Relaxed structures from a DFT study of Mg on Sc's site next to a vacancy of Sc in Sc2O3 (Ia-3)

They can include metastable forms and reference structures, such as a clean host or a free molecule. Learned potentials proposed many of the starting structures, and made any amorphous part.

A periodic cell (MgO96Sc62, charge -1, net moment 1 μB), relaxed in r2SCAN:
159
Lattice="0 9.8338 9.8338 -9.8338 -9.8338 0 0 -9.8338 9.8338" pbc="T T T"
O -1.504 -1.277 1.097
O -3.763 -3.422 1.172
O -6.103 -5.975 1.523
Sc -7.389 -7.374 2.465
Sc -4.555 -4.883 2.46
Sc -0.368 -0.063 2.483
Mg -2.542 -2.381 2.55
O -8.665 -8.775 3.404
O -6.11 -3.855 3.389
O -3.788 -1.032 3.443
O -5.975 -8.287 3.743
O -3.77 -6.422 3.745
O -8.319 -6.084 3.85
O -1.097 -1.513 3.777
O -3.475 -3.722 3.895
O -1.521 1.171 3.857
Sc -4.93 -2.437 4.569
Sc 0 2.445 4.563
Sc -7.372 -9.489 4.915
Sc -7.384 -4.563 4.919
Sc -2.467 -0.367 4.911
Sc -2.561 -5.161 4.994
Sc -9.825 -12.272 5.255
Sc -4.919 -7.372 5.263
O -8.299 -10.977 6.016
O -3.392 -8.655 5.975
O -1.098 -6.383 5.95
O -6.432 -6.084 5.978
O -1.541 -3.723 6.011
O -3.411 1.168 5.985
O -8.763 -8.306 6.081
O -6.002 -3.401 6.088
O -3.863 -1.525 6.11
O -1.066 3.402 6.085
O -6.068 -8.761 6.429
O -8.68 -3.844 6.445
O -8.677 -13.685 6.472
O -3.762 -5.972 6.45
O -1.178 -1.054 6.462
Sc -7.376 -12.296 7.371
Sc -9.472 -9.84 7.373
Sc -4.562 -9.834 7.383
Sc -7.374 -7.373 7.382
Sc -2.459 -7.386 7.37
Sc -5.3 -4.917 7.412
Sc -0.355 -4.902 7.356
Sc -7.363 -2.476 7.379
Sc -2.455 -2.437 7.391
Sc -4.572 -0.004 7.373
Sc -2.459 2.438 7.36
Sc -0.361 4.902 7.398
O -8.677 -15.827 8.312
O -6.068 -10.905 8.326
O -1.167 -8.774 8.308
O -8.681 -5.986 8.284
O -3.746 -3.859 8.32
O -6.093 -1.071 8.311
O -1.178 1.047 8.307
O -8.76 -11.363 8.674
O -8.299 -8.692 8.734
O -3.83 -8.323 8.661
O -5.993 -6.445 8.674
O -1.519 -6.095 8.728
O -1.064 -3.406 8.674
O -8.774 -1.506 8.654
O -3.861 1.514 8.661
O -6.428 -13.585 8.776
O -3.395 -11.016 8.773
O -6.427 -3.752 8.761
O -3.41 -1.172 8.778
O -1.544 3.724 8.752
O -1.1 6.386 8.799
Sc -4.906 -12.3 9.509
Sc -9.805 -7.386 9.474
Sc -0.003 -7.389 9.481
Sc -4.928 -2.469 9.488
Sc -7.388 -15.098 9.837
Sc -7.36 -10.177 9.838
Sc -2.457 -4.568 9.831
Sc -7.355 -0.345 9.847
Sc -2.457 0.342 9.804
Sc -2.554 5.199 9.762
Sc -2.442 -9.531 9.868
Sc -7.454 -5.278 9.915
Sc -9.83 -12.286 10.185
Sc -4.928 -7.38 10.19
Sc -9.744 -2.404 10.152
Sc -4.963 2.448 10.167
O -8.329 -3.661 10.785
O -8.323 -13.582 10.903
O -6.403 -8.682 10.901
O -8.621 -6.663 10.875
O -3.377 -6.094 10.897
O -1.515 -1.163 10.898
O -6.45 1.172 10.909
O -3.468 3.712 10.858
O -8.784 -16.27 11.002
O -5.979 -11.383 11.012
O -1.061 -8.359 11
O -3.833 -3.395 11.005
O -5.963 -1.504 10.995
O -1.099 1.521 10.986
O -8.667 -10.892 11.349
O -3.729 -8.782 11.348
O -8.645 -1.027 11.343
O -3.765 1.055 11.34
O -6.062 -5.974 11.371
O -1.169 -3.844 11.36
O -1.384 5.404 11.843
Sc -2.531 2.397 12.2
Sc -9.49 -14.751 12.296
Sc -7.386 -12.291 12.293
Sc -5.267 -9.827 12.304
Sc -2.451 -7.393 12.293
Sc -7.412 -7.311 12.306
Sc -4.547 -4.92 12.294
Sc -7.424 -2.537 12.278
Sc -2.453 -2.448 12.292
Sc -5.291 -0.027 12.301
Sc -0.342 0.029 12.281
O -1.396 4.406 12.725
O -1.168 -5.986 13.231
O -6.057 -3.861 13.218
O -3.73 -1.046 13.234
O -8.654 -8.81 13.255
O -8.788 -13.23 13.588
O -5.966 -8.334 13.597
O -3.835 -6.437 13.586
O -1.058 -1.465 13.589
O -6.47 -11.01 13.679
O -3.373 -3.736 13.691
O -8.614 -3.182 13.715
O -6.403 -1.152 13.686
O -1.511 1.289 13.654
O -8.316 -6.181 13.808
Sc -4.931 -2.462 14.395
Sc -9.717 -7.415 14.46
Sc -7.349 -9.497 14.744
Sc -7.452 -4.555 14.68
Sc -2.455 -0.326 14.744
Sc -2.456 -5.269 14.756
Sc -9.832 -12.284 15.113
Sc -4.924 -7.373 15.101
O -8.316 -11.006 15.827
O -6.424 -6.085 15.833
O -8.768 -8.33 15.945
O -1.519 -3.74 15.859
O -5.989 -3.388 15.913
O -3.826 -1.512 15.92
O -6.093 -8.768 16.282
O -3.744 -5.979 16.272
O -1.169 -1.062 16.281
Sc -9.475 -9.836 17.218
Sc -7.363 -7.36 17.212
Sc -5.298 -4.913 17.174
Sc -2.459 -2.449 17.222
O -3.759 -3.861 18.131
O -5.999 -6.433 18.499
O -8.312 -8.664 18.604
